Computed values

At the r²SCAN with hybrid band edges level, amorphous Ge0.9Ta0.1O1.76N0.2 on GaN (remark: a learned potential made the glass; this method failed a lab check: barrier for electrons) shows a band offset CBM(Ge0.9Ta0.1O1.76N0.2) − CBM(GaN) of 1.118 eV.
According to r²SCAN with HSE06 band edges, LaB6 on ZnS(110) (remark: this method failed its lab check) has an n-SBH of 1.22 eV and a p-SBH of 2.14 eV.
According to r²SCAN with hybrid band edges, the Ta2Ti2O9–4H-SiC interface (remark: a learned potential made the glass) has a band offset VBM(4H-SiC) − VBM(Ta2Ti2O9) of 2.076 eV.
According to r²SCAN+rVV10, a hcp Os (10-10)/cubic SnTe (100) stack (remark: this method failed a lab check: work of separation) has an interfacial work of separation of 2.60 J m⁻².
According to r²SCAN+rVV10, a hexagonal GaN (11-20)/rhombohedral MnTiO3 (01-12) stack has an interfacial work of separation of 2.56 J m⁻², a shortest interatomic distance across the interface of 1.89 angstrom and an interfacial dipole shift of 0.45 eV.
At the r²SCAN with HSE06 band edges level, the interface between Ta and ZnS (110) (remark: this method failed a lab check: a barrier's change between two contacts on one III–V crystal; this method failed a lab check: a barrier's change between two nitrides or other such compounds on Si or Ge) shows an n-SBH of 0.81 eV and a p-SBH of 2.54 eV. Experimentally, Ta on ZnS has a Schottky barrier for electrons of 1.1 eV (300 K, n-type, highest reported value).
At the r²SCAN+rVV10 level, V (110) on a Sn-terminated Zr2SnC (0001) substrate shows an interfacial work of separation of 3.53 J m⁻², a work of adhesion (capped at twice the metal surface energy) of 3.53 J m⁻², a Young–Dupré contact angle of 78 ° and a film–substrate separation of 2.29 angstrom.
At the r²SCAN+rVV10 level, a rock-salt MgO (100)/hexagonal Co (0001) stack (remark: this method missed its lab check) shows a bulk static ε_r of the film material along the surface normal of 9.38 and an optical permittivity ε_opt of the film material (bulk crystal, along the film normal) of 3.01.
At the r²SCAN+rVV10 with HSE06 band edges level, the orthorhombic Pd3S (110)/monoclinic CuNbO3 (110) interface (remark: this method failed a lab check: a barrier's change between two metals on one substrate) shows an n-SBH of 0.90 eV and a p-SBH of 1.34 eV.
According to r²SCAN+rVV10 with HSE06 band edges, hexagonal BN (0001) covered by cubic InAs (110) has a band offset VBM(InAs) − VBM(BN) of 1.64 eV and a band offset CBM(InAs) − CBM(BN) of -3.59 eV.
At the r²SCAN+rVV10 level, a hexagonal Al5C3N (0001)/hexagonal BaAgSb (0001) stack shows an interfacial work of separation of 0.41 J m⁻², a shortest interatomic distance across the interface of 3.05 angstrom and an interfacial dipole shift of 0.96 eV.
According to r²SCAN+rVV10, Pa-3 RuSe2(100) on R-3m CuAlO2(01-12) has an interfacial work of separation of 0.86 J m⁻², a shortest interatomic distance across the interface of 2.58 angstrom and an interfacial dipole shift of -0.10 eV.